1. reaction CNH* → NH* + C* on D023-ZrAl3(110): non-spin-polarized r²SCAN+rVV10//rev-vdW-DF2 (remark: the same calculation in rev-vdW-DF2 missed its lab check; these minima needn't be the lowest) activation barrier of the forward step, referenced to the local minimum just before the saddle point 0.512 eV, reverse barrier height measured from the first local minimum past the saddle point 0.963 eV
2. m-HfO2, In–Ti defect pair (InHf–TiHf), charge -1, atom: Ti with 7 O at 1.83 to 2.40 Å, part of the defect: r2SCAN ground-state partial charge on titanium from Bader analysis 2.31 e
3. amorphous In-Zn oxide (In:Zn = 1:2), O atom (bonded to 4 In; 3.52 Å from the defect) at interstitial H (charge -1; as a hydroxyl; nearest metals Zn at 2.2 Å, In at 2.5 Å, Zn at 2.5 Å, Zn at 2.6 Å and Zn at 2.7 Å): LAK on r²SCAN geometries (remark: such values missed their lab check; a learned potential made the glass; it may ionize in a larger cell; metals trap two of the electrons, and in HSE06 such forms are almost never as stable as charge +1; includes a lasting rearrangement of the glass; the sign means little, as η is near 1) ¹⁷O QCC (C_Q) -1.58 MHz
4. Ru(0001) surface with a (2×2) overlayer of O in hcp hollows at 0.25 ML coverage, band of the C-H stretch of CH3 bonded to N (the highest in wavenumber of 3 such; 3 modes per cell) at the reacting site after the step Ti(NMe2)4 → Ti(NMe2)3* + NMe2*, 1.0 nm² supercell: r²SCAN+rVV10 (remark: not checked against measurements; the product may have lower forms) IR intensity per cell from the dynamic dipole normal to the surface 59 km/mol
5. wurtzite GaN (space group #186), Ir interstitial (Ir_i), charge +2, spin 1/2, about Cs symmetry, nucleus: N with 4 Ga at 1.89 to 1.95 Å, 4.05 Å from the atom with the most spin: r²SCAN on HSE06 geometries (remark: this charge is never the stable one; in a test radical the isotropic part was over 25% off the all-electron value) ¹⁴N isotropic hyperfine coupling constant 9.03 MHz, ¹⁴N anisotropic hyperfine constant b (A∥ = a + 2b) 2.54 MHz
6. zinc-blende SiC, W on the Si site (WSi), defect charge +1, spin moment 1 μB, 1×10²⁰ defects per cm³, phonon-electron scattering not included: r²SCAN + T-matrix and Boltzmann transport (remark: this method missed its lab check on dopants that give free carriers; the defect's scattering is probably a little low; leaves out scattering by the defect's spin or reorientation; the force constants are rough) mode-averaged phonon-defect scattering rate at ν = 2 THz 5.3 ns⁻¹, mode-averaged phonon-defect scattering rate at ν = 3 THz 210 ns⁻¹, mode-averaged phonon-defect scattering rate at ν = 4 THz 430 ns⁻¹, mode-averaged phonon-defect scattering rate at ν = 6 THz 200 ns⁻¹, mode-averaged phonon-defect scattering rate at ν = 8 THz 100 ns⁻¹, mode-averaged phonon-defect scattering rate at ν = 12 THz 94 ns⁻¹
7. GaAs (space group #216), ordered Te-for-As substitution (1 per 8 As sites), neutral Ga8As7Te supercell, space group F-43m, uniaxial tension along [111], all other stress components relaxed: RPBE (remark: not checked against measurements; earlier instabilities weren't tested) ideal strength in tension (first peak of the true stress vs. strain curve) 7.51 GPa, engineering strain corresponding to the ideal tensile strength 13.8 %, relative change in theoretical tensile strength σth vs. the pure host -21.5 %
8. β-Si3N4(10-10) covered with NH2 (4.5 nm⁻²) and NH (4.5 nm⁻²), band of the Si-N stretch of NH2 bonded to Si (mixed with the antisymmetric Si-N stretch of NH bonded to two Si; 4 modes per cell) at the reacting site before the step N-H* + Hf(NMe2)4 → N-Hf(NMe2)3* + HNMe2, 1.3 nm² supercell: rev-vdW-DF2 (remark: such values missed their lab check in r2SCAN+rVV10) ω_harm (intensity-weighted mean) 827 cm-1